glassy Pb0.31Si0.21La0.19Te0.29O1.595
functional: r2SCAN+rVV10
remark: a learned potential made the glass
density: 5.985 g/cm³
Young's modulus: 41.9 GPa
mean coordination of the cations: 4.97
mean bond length: 2.244 Å
formation energy: -2.14 eV/atom

amorphous As27Ge14Te59
functional: a learned potential
density: 5.246 g/cm³
number density: 29.89 atoms/nm³
mean coordination: 2.651

melt-quenched amorphous Al11Ta27Zr62
functional: r2SCAN
remark: a learned potential made the glass
density: 8.510 g/cm³
mean coordination: 12.3
mean bond length: 3.104 Å
formation energy: 0.0561 eV/atom

glassy As29Sb12Si16Te43
functional: r2SCAN+rVV10
remark: a learned potential made the glass
density: 4.991 g/cm³
Young's modulus: 21.8 GPa
mean coordination: 2.79
mean bond length: 2.609 Å
formation energy: 0.0452 eV/atom